| crystal | system | method | remark | ΔE(free molecule + empty glass → pre-reaction complex) [eV] |
|---|---|---|---|---|
| hydrogenated amorphous silicon carbonitride (SiCN:H) with 39% H (modelled as Si36N22C28H54) | reaction Si-C + HBr → Si-Br + H-C of one molecule with one Si-C bond, at one 1.87 Å bond picked for a low product, with the attacked Si bonded to 1 H, 1 N and 2 C, and the leaving C to 4 Si at angles of 104°, 108° and 129° to the bond | PBE0-D3(BJ) on r2SCAN+rVV10 geometries | not checked against measurements; the glass is a bond-switching model | -0.48 |
| organosilica glass (SiCOH) with Si:CH3 = 3:2 (model composition Si27C18O45H54) | reaction Si-CH3 + H2S → Si-SH + CH4 of one molecule with one Si-CH3 bond, scissile bond of 1.84 Å chosen to give a low-energy transition structure, attacked Si center bearing 3 O and 1 C, departing C bearing 3 H and 1 Si, angled 109°, 112° and 112° from that bond | PBE0-D3(BJ) on r2SCAN+rVV10 geometries | not checked against measurements; the glass is a bond-switching model | -0.27 |
| hydrogenated amorphous silicon nitride (a-SiN:H, 20 at.% H, Si44N62H26 supercell) | reaction Si-N + H2O → Si-OH + H-N of one molecule with one Si-N bond, one representative bond, d(Si–N) = 1.71 Å, forming ∠Si–N–Si = 111° and 131°, attacked Si bound to 4 N, leaving N to 3 Si | r2SCAN+rVV10 | not checked against measurements; the glass is a bond-switching model | 0.41 |
| Si28B6P4O75 glass (a borophosphosilicate with Si, B and P in the atomic proportions 14:3:2) | reaction P=O + HF → P(F)-OH of one molecule with one P=O bond, at one 1.45 Å bond picked as typical, with the attacked P bonded to O at 1.45, O at 1.57, O at 1.57 and O at 1.58 Å, and the double bond's O to P at 1.45 Å, the 1st of 2 such | r2SCAN on r2SCAN+rVV10 geometries | not checked against measurements; the glass is a bond-switching model | -0.56 |
| OSG (SiCOH) with one methyl group per three Si atoms (modeled as Si30C10O55H30) | reaction Si-O + NH3 → Si-NH2 + H-O of one molecule with one Si-O bond, attack at the Si of one SiO4 unit, 1.6 Å bond taken as typical, leaving O shared by 2 Si with a bridging angle of 153° | r2SCAN+rVV10 | not checked against measurements; the glass is a bond-switching model | 1.19 |
| amorphous SiO2 | reaction Si-O + NH3 → Si-NH2 + H-O of one molecule with one Si-O bond, at one 1.65 Å bond picked for a low transition state and for a low product, with the attacked Si bonded to 4 O, and the leaving O to 2 Si at an angle of 157° to the bond | r2SCAN on r2SCAN+rVV10 geometries | not checked against measurements; a learned potential made the glass | -0.06 |
| hydrogenated amorphous silicon carbide (SiC:H) with 42% H (modelled as Si40C44H60) | reaction Si-CH3 + HF → Si-F + CH4 of one molecule with one Si-CH3 bond, at one 1.85 Å bond picked for a low transition state, with the attacked Si bonded to 4 C, and the leaving C to 3 H and 1 Si at angles of 105°, 111° and 116° to the bond | r2SCAN on r2SCAN+rVV10 geometries | not checked against measurements; the glass is a bond-switching model | -0.33 |
| Si32C16O48H32 model of organosilicate glass (SiCOH) in which one bridge in four is CH2 | reaction Si-O + HBr → Si-Br + H-O of one molecule with one Si-O bond, for one 1.64 Å Si–O bond selected for low transition-state energy, attacked Si coordinated by 3 O and 1 C, leaving O by 2 Si, Si–O–Si angle 135° | r2SCAN on r2SCAN+rVV10 geometries | not checked against measurements; the glass is a bond-switching model | 0.17 |
| amorphous-phase Na2Si2O5 | reaction Si-O + H2O → Si-OH + H-O of one molecule with one Si-O bond, reaction at Si in 4-fold O coordination, cleaving a representative 1.63 Å bond to O that is linked to 2 Si and 1 Na at 117° and 122° to the cleaved bond | PBE0-D3(BJ) on r2SCAN+rVV10 geometries | not checked against measurements; a learned potential made the glass; other bonds change too; the search is unsure in glasses with a metal | -0.89 |